Calculations on GeO4Si [No. 65] (pressure: 4 GPa) with HSE06+BSE yield a refractive index at 589 nm including excitonic effects of 1.919.
With HSE06+BSE, we obtain for ZrGeO4 (zirconium germanate) [No. 65] (ε_biax = +0.8% in the (010) plane) a refractive index at 589 nm including excitonic effects of 2.152.
Calculations on LiBr (lithium bromide) [No. 136] with HSE06+BSE yield a refractive index at 589 nm including excitonic effects of 1.865. Measurements on LiBr (cubic, Fm-3m) find a refractive index of 1.784 (at 589 nm).
With HSE06+BSE, we obtain for CdSc2O4 [P-42m] (on the lattice of CdGa2O4) a refractive index at 589 nm including excitonic effects of 2.023.